Calculated properties

At the harmonic transition-state theory on RPBE//rev-vdW-DF2 level, the reaction Al(EtCp)Cl2* → Al(EtCp)Cl* + Cl* on Al/Co-terminated CoAl(110) shows a log10 of the forward rate coefficient in s⁻¹ at 200 °C of 11.5, a log10 of the forward rate coefficient in s⁻¹ at 300 °C of 11.7, a log10 of the forward rate coefficient in s⁻¹ at 400 °C of 11.8, a log10 of the backward rate constant in site⁻¹ s⁻¹ at 300 °C and unit coverages of 9.8 and a base-10 logarithm of the reactive sticking coefficient at 300 °C of 0.0.
According to harmonic transition-state theory on rev-vdW-DF2, MoI* → Mo* + I* on Mo(111) (remark: this method missed its lab check on barriers) has a log10 of the forward rate coefficient in s⁻¹ at 200 °C of 9.7, a log10 of the forward rate coefficient in s⁻¹ at 300 °C of 10.1, a log10 of the forward rate coefficient in s⁻¹ at 400 °C of 10.4 and a log10 of the backward rate constant in site⁻¹ s⁻¹ at 300 °C and unit coverages of 9.2.
At the harmonic transition-state theory on RPBE//rev-vdW-DF2 level, the reaction Ru(dmbd)* → Ru(CH3C(CH)C(CH2)CH3)* + H* on Ru(10-15) (dmbd: 2,3-dimethylbutadiene) shows a log10 of the forward rate coefficient in s⁻¹ at 200 °C of 6.4, a log10 of the forward rate coefficient in s⁻¹ at 300 °C of 7.6, a log10 of the forward rate coefficient in s⁻¹ at 400 °C of 8.5 and a log10 of the backward rate constant in site⁻¹ s⁻¹ at 300 °C and unit coverages of 5.4.
At the harmonic transition-state theory on optB88-vdW//rev-vdW-DF2 level, B–F bond cleavage in adsorbed BF on Rh(211), leaving B* and F* (remark: the same calculation in rev-vdW-DF2 missed its lab check on barriers) shows a log10 of the forward rate coefficient in s⁻¹ at 200 °C of -4.4, a log10 of the forward rate coefficient in s⁻¹ at 300 °C of -1.4, a log10 of the forward rate coefficient in s⁻¹ at 400 °C of 0.7 and a log10 of the backward rate constant in site⁻¹ s⁻¹ at 300 °C and unit coverages of 6.0.
According to harmonic transition-state theory on optB88-vdW//rev-vdW-DF2, SiF2_ads → SiF_ads + F_ads on silicon-terminated NbSi2(10-12) (remark: the same calculation in rev-vdW-DF2 missed its lab check on barriers) has a log10 of the forward rate coefficient in s⁻¹ at 200 °C of 6.6, a log10 of the forward rate coefficient in s⁻¹ at 300 °C of 7.6, a log10 of the forward rate coefficient in s⁻¹ at 400 °C of 8.3, a log10 of the backward rate constant in site⁻¹ s⁻¹ at 300 °C and unit coverages of 6.8 and a base-10 logarithm of the reactive sticking coefficient at 300 °C of 0.0.
According to harmonic transition-state theory on r2SCAN+rVV10//rev-vdW-DF2, the reaction AlH(N(CH3)2)2* → AlH(N(CH3)2)* + N(CH3)2* on Al-terminated θ-CuAl2(001) (remark: the same calculation in rev-vdW-DF2 missed its lab check on barriers) has a log10 of the forward rate coefficient in s⁻¹ at 200 °C of 7.0, a log10 of the forward rate coefficient in s⁻¹ at 300 °C of 8.2, a log10 of the forward rate coefficient in s⁻¹ at 400 °C of 9.0, a log10 of the backward rate constant in site⁻¹ s⁻¹ at 300 °C and unit coverages of 8.9 and a base-10 logarithm of the reactive sticking coefficient at 300 °C of 0.0.
At the harmonic transition-state theory on r2SCAN+rVV10//rev-vdW-DF2 level, the reaction Mo(NH2)F* → Mo(NH)F* + H* on Mo/N-terminated β-Mo2N(001) (remark: the same calculation in rev-vdW-DF2 missed its lab check on barriers; the program warned about an electronic state) shows a log10 of the forward rate coefficient in s⁻¹ at 200 °C of 3.0, a log10 of the forward rate coefficient in s⁻¹ at 300 °C of 4.8, a log10 of the forward rate coefficient in s⁻¹ at 400 °C of 6.1 and a log10 of the backward rate constant in site⁻¹ s⁻¹ at 300 °C and unit coverages of 1.1.
At the harmonic transition-state theory on optB88-vdW//rev-vdW-DF2 level, the reaction CH2CC* → CHCC* + H* on Si-terminated tetragonal MoSi2(112) (remark: the same calculation in rev-vdW-DF2 missed its lab check on barriers) shows a log10 of the forward rate coefficient in s⁻¹ at 200 °C of 4.2, a log10 of the forward rate coefficient in s⁻¹ at 300 °C of 5.8, a log10 of the forward rate coefficient in s⁻¹ at 400 °C of 6.9 and a log10 of the backward rate constant in site⁻¹ s⁻¹ at 300 °C and unit coverages of 1.1.
At the harmonic transition-state theory on RPBE//rev-vdW-DF2 level, CF3C(O)2CHC(CF3)O* dissociation into CHC(CF3)O* and CF3C(O)O* on Ir(111) shows a log10 of the forward rate coefficient in s⁻¹ at 200 °C of 12.1, a log10 of the forward rate coefficient in s⁻¹ at 300 °C of 12.3, a log10 of the forward rate coefficient in s⁻¹ at 400 °C of 12.4 and a log10 of the backward rate constant in site⁻¹ s⁻¹ at 300 °C and unit coverages of -1.0.
At the harmonic transition-state theory on optB88-vdW//rev-vdW-DF2 level, CH2NCC* → CH2* + CCN* on Ni/Si-terminated NiSi(111) (remark: the same calculation in rev-vdW-DF2 missed its lab check on barriers) shows a log10 of the forward rate coefficient in s⁻¹ at 200 °C of 2.4, a log10 of the forward rate coefficient in s⁻¹ at 300 °C of 4.6, a log10 of the forward rate coefficient in s⁻¹ at 400 °C of 6.1 and a log10 of the backward rate constant in site⁻¹ s⁻¹ at 300 °C and unit coverages of -3.3.
According to harmonic transition-state theory on optB88-vdW//rev-vdW-DF2, the dissociation of adsorbed AlH into adsorbed Al and H on the Al-terminated Al3Ta(110) surface (remark: the same calculation in rev-vdW-DF2 missed its lab check on barriers) has a log10 of the forward rate coefficient in s⁻¹ at 200 °C of 12.8, a log10 of the forward rate coefficient in s⁻¹ at 300 °C of 12.9, a log10 of the forward rate coefficient in s⁻¹ at 400 °C of 12.9 and a log10 of the backward rate constant in site⁻¹ s⁻¹ at 300 °C and unit coverages of 12.0.
According to harmonic transition-state theory on rev-vdW-DF2, the reaction CHC* → CH* + C* on Si-terminated C49-TiSi2(021) (axes a < c < b) (remark: this method missed its lab check on barriers) has a log10 of the forward rate coefficient in s⁻¹ at 200 °C of 4.9, a log10 of the forward rate coefficient in s⁻¹ at 300 °C of 6.3, a log10 of the forward rate coefficient in s⁻¹ at 400 °C of 7.3 and a log10 of the backward rate constant in site⁻¹ s⁻¹ at 300 °C and unit coverages of 0.1.